First-principles data

r²SCAN gives a regular Si-Si bond near the Si(001)/SiO2 interface (nitrided SiO2) (1.2 Å into the Si from interface 1, total charge 0, reaction: Si-Si + H2S → Si-SH + H-Si) (remark: one path at one site in one model; not checked against measurements) a formation energy of the initial state from the neutral site and gas-phase H2S of -0.05 eV, an energy at the top of the minimum-energy path relative to the unreacted neutral site and isolated H2S of 1.81 eV and an energy change from the isolated neutral site and gaseous H2S to the final state of 0.85 eV.

HISS gives a regular Si-O bond near the interface of amorphous SiO2 on amorphous InGaZnO4 (0.4 Å into the amorphous InGaZnO4 from interface 1, total charge 0, reaction: Si-O + H2S → Si-SH + H-O) (remark: one path at one site in one model; not checked against measurements) a formation energy of the initial state from the neutral site and gas-phase H2S of 1.00 eV, an energy at the top of the minimum-energy path relative to the unreacted neutral site and isolated H2S of 4.92 eV and an energy change from the isolated neutral site and gaseous H2S to the final state of 2.49 eV.